Simulation summary

r2SCAN + T-matrix and Boltzmann transport gives Sr on C's site in C in Fd-3m (charge +1, 3 unpaired electrons, no free-carrier scattering, 1e20 defects/cm³) (remark: this method missed its lab check on dopants that give free carriers; leaves out scattering by the defect's spin or reorientation) a lattice thermal conductivity reduction at 300 K of 84 % and an increase in inverse thermal conductivity at 300 K of 2.2 m K/kW.

HSE predicts that C substituting for Al complexed with Y substituting for Al in corundum (aluminium oxide) (lowest-energy configuration for each charge state) (remark: not checked against measurements) has a trace of the relaxation volume tensor for q = +1, E_F at the VBM of 15.4 Å³, a relaxation volume ΔV_rel of the +1 charge state, Fermi energy at the conduction band edge of 23.7 Å³, a strain derivative of the defect formation energy, dE_f/dε, for biaxial tension in the (001) plane, q = +1, E_F at the VBM of -226 meV/%, a minimum ∂E_form/∂ε over orientations, uniaxial tension along [100] with lateral relaxation, charge state +1, Fermi level at E_v of -116 meV/% and a max. dE_f/dε over orientations (uniaxial stress ∥ [100], tensile ε > 0, q = +1, E_F = E_VBM) of -42 meV/%.

PBEsol ΔSCF on r2SCAN+rVV10 geometries predicts that a Ti atom (in Cl3Ti; bonded to 3 Cl, and to 2 N of the surface) of the adsorbed product of the step TiCl4 → TiCl3* + Cl* on bare AlN(10-10) surface (adsorbed at a surface density of 1.08 × 10¹⁴ per cm²) (remark: not checked against measurements; the product may have lower forms; less sure, as electrons probably drifted into a level that the hole pulls down; less sure for a transition metal in a compound) has a Ti 2p3/2 binding energy shift relative to Ti bonded to 4 Cl in gas-phase TiCl4 of -3.18 eV.

r2SCAN+rVV10 gives the etch step (*Ge)2(*GeH)Ge• + Cl2(g) → (*Ge)2(*GeH)GeCl + Cl(g) (the dangling bond taking Cl from Cl2) on H-Ge(100) surface (2×1, 1 H on each dimer atom) (simulation cell of 1.28 nm²) (remark: not checked against measurements; other bonds change too) an energy required to desorb the volatile reaction product of 1.64 eV.

GGA-PBEsol gives the band of the Si-O stretch of OH bonded to Si (one mode per cell) at the reacting site before the step O-H* + SiMe3(NMe2) → O-SiMe3* + HNMe2 on α-quartz SiO2(10-10) with 7.6 vicinal silanols per nm² (in-plane cell area of 1.3 nm²) (remark: such values missed their lab check in r2SCAN+rVV10; less sure, as it couples to atoms that were held) a harmonic wavenumber of 889 cm-1.

r²SCAN predicts that F substituting for C complexed with Ge substituting for Si in 4H-carborundum (4H polytype, charge -1, on the C site with 4 Si at 1.88 to 1.90 Å and the Si site with 4 C at 1.88 to 1.89 Å, atom: Si with 3 C at 1.85 Å and 3 Si at 2.50 to 2.52 Å, 2.5 Å from the defect) has a ground-state q_Bader(Si) of 1.95 e and a Si Bader charge variation ΔQ with respect to the perfect lattice of -0.81 e.

LDA predicts that a rocksalt MgO/ZnO (110) superlattice (1 and 1 cation planes alternating, σ = 0, space group P4/mmm, pseudocubic a ≤ b, monodomain, T = 0 K, strain held fixed) (remark: not checked against measurements; r2SCAN+rVV10 misses the rise in permittivity seen in real (Be,Mg)O films) has an out-of-plane dielectric constant between fields of ±1 MV/cm of 15.4, an out-of-plane ΔP at E = 1 MV/cm of 1.27 μC/cm2 and an energy storage density at 1 MV/cm perpendicular to the layers of 0.64 J/cm³.

HSE06 on r2SCAN geometries predicts that an O atom (bonded to 2 Ga and 1 Zn; 2.83 Å from the defect) at an O vacancy holding two H (charge 0; as two H on metals; the missing O was bonded to 1 Ga and 3 Zn; nearest metals Zn at 2.0 Å, Ga at 2.2 Å, Zn at 2.3 Å, Zn at 2.3 Å and Ga at 3.3 Å) in non-crystalline Ga-Zn oxide of metal composition Ga:Zn = 1:2 (remark: such values missed their lab check; a learned potential made the glass) has a ¹⁷O NMR quadrupolar coupling parameter C_Q of 5.49 MHz.

RPBE//rev-vdW-DF2 gives the reaction Cu(dmap)2(g) + 3 AlH(CH3)2(g) → CuAl(s) + 2 Al(CH3)3(g) + 2 Hdmap(g) + 1/2 H2(g) (Hdmap: 1-dimethylamino-2-propanol, dmap: 1-dimethylamino-2-propoxide) (remark: this method missed its lab check, putting depositions too far uphill) an electronic reaction energy ΔE_r of -3.49 eV, a free energy change of the reaction at 200 °C, 1 bar of each gas of -3.54 eV, a free energy change of the reaction at 300 °C, 1 bar of each gas of -3.60 eV and a free energy change of the reaction at 400 °C, 1 bar of each gas of -3.65 eV.

rev-vdW-DF2 gives the Yb2(C5H5)4(NH2)2 crystal (molecular crystal, space group I222) a calculated density of 2.240 g/cm³, a minimum cell length of 14.084 angstrom, a second-smallest lattice parameter, median(a, b, c) of 14.176 angstrom, a largest lattice constant of 14.223 angstrom and a Γ-point frequency of the lowest optical branch of 18 cm-1.

G0W0@ωB97X-D3(BJ)//ωB97X-D3(BJ) predicts that gaseous RhH(CO)3 (name: tricarbonylhydridorhodium) (remark: not checked against measurements) has a vertical ionization energy from occupied level 7 (counted from the HOMO, degenerate levels as one) of 16.4 eV, a vertical ionization energy from occupied level 8 (counted from the HOMO, degenerate levels as one) of 16.6 eV, a vertical ionization energy from occupied level 9 (counted from the HOMO, degenerate levels as one) of 17.1 eV, a vertical ionization energy from occupied level 10 (counted from the HOMO, degenerate levels as one) of 19.4 eV, a vertical ionization energy from occupied level 11 (counted from the HOMO, degenerate levels as one) of 19.7 eV and a vertical ionization energy from occupied level 12 (counted from the HOMO, degenerate levels as one) of 35.5 eV.

rev-vdW-DF2//r2SCAN+rVV10 predicts that the reaction O-SnCl3* + H2O → O-SnCl2(OH)* + HCl (co-reactant's ligand exchange; following O-H* + SnCl4 → O-SnCl3* + HCl; the grafted Sn is bonded to one O and two OH of the surface) on hydroxylated beta-Ga2O3 (010) surface with 5.8 terminal and 5.8 bridging OH groups per square nanometre (A = 1.37 nm² per surface cell) (remark: r2SCAN+rVV10 missed its lab check on barriers; a higher saddle may lie on the way; the barrier may be largely the molecule's release from another site; the products lie above the transition state; the saddle covers only part of the step) has an energy barrier measured from the adsorbed state of 0.98 eV, an apparent activation energy (TS relative to the separated reactants) of 0.28 eV and a max(E_j − E_i) over all states i and later states j of the reaction path, including the desorbed state of 1.24 eV.

harmonic transition-state theory on rev-vdW-DF2 gives the reaction WOF4* → WF4* + O* on Si-terminated tetragonal WSi2(112) precovered with 5.6 I per nm² (1.24 nm² cell) (remark: this method missed its lab check on clean surfaces' barriers; the surface itself rearranges; the layer has a lower arrangement that the search missed; the layer rearranges into a higher form than its reference, and a lower one may exist; may include a further rebuilding of the surface; DFT didn't follow the whole path; may be too fast, as any rise to the separated fragments isn't counted) a log10 of the forward rate constant in s⁻¹ at 200 °C of -14.3, a log10 of the forward rate constant in s⁻¹ at 300 °C of -9.8 and a log10 of the forward rate constant in s⁻¹ at 400 °C of -6.5.

r²SCAN gives Fe substituting for Nb in niobium diboride (NbB2) in P6/mmm, hexagonal a q_Bader(Fe) of 0.92 e, a magnetic moment on the Fe atom of 2.98 μ_B, a V_rel of -2.6 Å³, a d_min(Fe-B) of 2.39 angstrom and a d_min(Fe-Nb) of 3.09 angstrom.

B3LYP-D4/C-PCM predicts that the second transition state for cleavage of the Si–O bond in the SiO2 cluster model Si(OSiH3)(OH)2-OH by H2F3⁻ in water (3 further explicit waters, etchant at 1 mol/L, associative path; at this point: Si-O breaks) has a Si-O bond distance (bond to the leaving group) of 2.259 angstrom and an imaginary-mode frequency ν_i (magnitude) of 144 cm-1.

PW6B95-D3(BJ)//ωB97X-D3(BJ) gives the ligand redistribution MoOF4(g) + TiCl4(g) → MoOClF3(g) + TiCl3F(g) (remark: not checked against measurements) a ΔH_rxn at 298 K of -6.0 kJ mol⁻¹.

r2SCAN+rVV10 with HSE06 band edges gives Ag substituting for Sb in stibnite antimony(III) sulfide in Pnma, orthorhombic (4c Wyckoff site, 6-fold coordinated by sulfur at 2.84 Å on average, optimal growth conditions for incorporation, silver and antimony chemical potentials of -0.23 and -0.76 eV relative to the pure elements) (remark: a lower state may be missing; not checked against measurements) a formation energy at the VBM for charge state +2 of 0.31 eV, a formation energy at the VBM for charge state 0 of 1.00 eV, a formation energy at the VBM for charge state -2 of 2.04 eV, a formation energy at the VBM for charge state -4 of 5.32 eV and a formation energy with the Fermi level at midgap of 0.21 eV.

r²SCAN gives Zr substituting for La in A-type lanthanum(III) oxide (in the q = -1 charge state) a mean QTAIM charge q(La) of 2 atoms 4.0 Å from the centre of the defect of 2.08 e.

rev-vdW-DF2 predicts that atomic hydrogen occupying a subsurface interstice of the stepped Ir(211) facet (11 H* per cell, areal density 15.1 nm⁻², weakest-binding one moved to its minimum-energy site in the first 2.15 Å under the surface, other H* staying adsorbed) has a H vib. freq. (fixed host, min. of 3 modes) of 689 cm-1, a frequency ν of the second stiffest of the three localized H modes with the host held fixed of 1053 cm-1 and a vibrational wavenumber of H in the frozen host (highest of its three modes) of 1108 cm-1.

rev-vdW-DF2 predicts that SiN(C(CH3)(NCH3))(CH3) on NiSi(010) with an Ni/Si-terminated surface, indexed with b < a < c has a q_ads (Bader) of -0.06 e, a work function change upon adsorption at one adsorbate per 1.16 nm² of -1.74 eV and a highest harmonic vibrational frequency of the adsorbate of 3075 cm-1.

harmonic transition-state theory on r2SCAN+rVV10//rev-vdW-DF2 gives the splitting of surface-bound HCHO into surface-bound CH2 and one O adatom on Ru(0001) with C6H5C2H5 preadsorbed at an areal density of 1.3 nm⁻² (1.59 nm² cell, PhEt: ethylbenzene) (remark: the same calculation in rev-vdW-DF2 missed its lab check on clean surfaces' barriers) a log10 of the forward rate constant in s⁻¹ at 200 °C of 1.0, a log10 of the forward rate constant in s⁻¹ at 300 °C of 3.2, a log10 of the forward rate constant in s⁻¹ at 400 °C of 4.7 and a log10(k_rev/s⁻¹) at 300 °C, per site at unit coverages of -6.9.

r2SCAN with semicore states predicts that an In atom (bonded to 6 O at 2.13 to 2.33 Å) in non-crystalline In-Ga oxide of metal composition In:Ga = 2:1 (quenched, defect-free, sample ID 3) (remark: such values missed their lab check, which had only other elements; a learned potential made the glass) has a ¹¹⁵In nuclear quadrupole coupling constant (C_Q) of 158 MHz.

LAK on r2SCAN geometries predicts that an O atom (bonded to 1 In and 3 Ga; 3.88 Å from the defect) at interstitial H (charge -1; as H on metal; nearest metals In at 1.8 Å, Ga at 1.9 Å, Ga at 2.6 Å, In at 2.7 Å and Ga at 3.2 Å) in non-crystalline In-Ga oxide of metal composition In:Ga = 1:2 (remark: such values missed their lab check; a learned potential made the glass; usually not the lowest form at this charge) has a ¹⁷O NMR quadrupolar coupling parameter C_Q of 2.15 MHz.

r2SCAN with semicore states gives an O atom (bonded to 1 In, 1 Ga and 1 Zn at 1.83 to 2.06 Å) in non-crystalline In–Ga–Zn oxide with [In]:[Ga]:[Zn] = 1:4:1 (quenched, defect-free, sample ID 7) (remark: such values missed their lab check; a learned potential made the glass) a ¹⁷O NMR quadrupolar coupling parameter C_Q of 4.97 MHz.

r²SCAN predicts that a complex of one oxygen vacancy and 2 fluorine atoms near the interface of Al2O3 on the cation-terminated In0.5Ga0.5As(001) surface (0.1 Å into the In0.5Ga0.5As from interface 1, its upper cation-terminated (001) face against Al2O3) (remark: one site in one model; one charge is only metastable; a nearby site is lower; a lower state of another sort isn't counted; the same calculation in HSE06 missed its lab check) has an energy of the 0/-2 transition level relative to the valence-band edge of In0.5Ga0.5As of 0.79 eV.

LAK on r2SCAN geometries gives an O atom (bonded to 1 In and 3 Zn; 3.65 Å from the defect) at an O vacancy with one H 2.9 Å away (charge -1; as H on metal; the missing O was bonded to 4 Zn; the metals nearest to the vacant site are Zn at 1.1 Å, Zn at 1.6 Å, Zn at 2.2 Å, Zn at 3.2 Å and Zn at 3.3 Å) in non-crystalline In–Ga–Zn oxide with [In]:[Ga]:[Zn] = 1:1:4 (remark: such values missed their lab check; a learned potential made the glass; metals trap two of the electrons, and in HSE06 such forms are almost never as stable as charge +1; includes a lasting rearrangement of the glass) a ¹⁷O NMR quadrupolar coupling parameter C_Q of 1.61 MHz.

HSE06 on r2SCAN+rVV10 geometries gives polar orthorhombic (Pca21) HfO2 with Lu on 6.25% of the cation sites and compensating vacancies on 1.56% of the O sites (lattice-matched to the polar phase's (111) plane under -2% biaxial strain, own minimum-energy orientation, cation disorder from a single Hf30Lu2O63 SQS) (remark: not checked against measurements) an energy of the highest filled state with respect to the polar Pca2_1 film's, with the anions as the alignment reference of 0.00 eV and a conduction band minimum relative to that of the polar Pca21 film (aligned at the anions) of 0.00 eV.

RPBE gives one W adatom on 0.25 ML C/Rh(111) (remark: the same calculation in r2SCAN+rVV10 missed its lab check on metal adatoms; the adatom is metastable, as it's lower once it enters or rearranges the surface; the added element's arrangement is assumed) an E_ads (vs. isolated atom, negative = bound) of -7.241 eV.

HSE predicts that Fe substituting for Ga complexed with Si substituting for Ga in α-gallium mononitride (charge +1, spin 5/2, about C1 symmetry, nucleus: Ga with 4 N at 1.95 Å, 3.2 Å from the atom with the most spin) (remark: the isotropic part lacks core polarization) has a principal value of A(⁶⁹Ga) closest to zero of 5.26 MHz, a ⁶⁹Ga principal hyperfine coupling constant (second largest in magnitude) of 6.05 MHz and a principal value of A(⁶⁹Ga) with the greatest magnitude of 8.77 MHz.

r²SCAN predicts that wurtzite-structure GaN containing 12.5 at.% calcium and 12.5 at.% germanium relative to total cations (unstressed, disorder represented by a single Ga36Ca6Ge6N48 quasirandom cell) (remark: the same calculation in HSE06 missed its lab check) has a calculated band gap E_g (counting any defect levels) of 1.31 eV.

DD-PBE0 on HSE06 geometries gives Al substituting for Y in cubic yttrium(III) oxide in Ia-3, cubic (charge -1, spin 1/2, on the Y site with 6 O at a mean 2.28 Å, about C1 symmetry, nucleus: Y with 6 O at 2.22 to 2.47 Å, with the most spin) a spin density integrated over the atom's Voronoi cell of 0.204 electrons.

RPBE gives CoFe in Pm-3m (in shear on (110) along [001], other stresses relaxed) a Cauchy shear stress at 1.4% shear strain of 1.75 GPa, a Cauchy shear stress at 3.5% shear strain of 4.32 GPa, a Cauchy shear stress at 7% shear strain of 8.27 GPa, a Cauchy shear stress at 10.5% shear strain of 11.6 GPa, a Cauchy shear stress at 14% shear strain of 14.1 GPa and a Cauchy shear stress at 17.5% shear strain of 15.9 GPa.